CdSn2Te4Zn [C2/m, no. 12] by LDA -> formation energy -0.22 eV/atom